Fe2PI [R-3m] was studied in DFT (PBEsol), where its lattice constant a equals 3.517 Å, its lattice constant c equals 17.23 Å, its density equals 7.275 g/cm³ and its mean distance to the nearest neighbour equals 2.368 Å.
Within DFT-LDA, TiSiC2 [P3m1] is found to have an elastic constant C13 of 115.5 GPa, an elastic constant C33 of 379.7 GPa, an elastic constant C44 of 40.26 GPa, a Poisson's ratio (Hill average) of 0.327, a longitudinal speed of sound in a polycrystal of 9.092 km/s and a transverse speed of sound in a polycrystal of 4.606 km/s.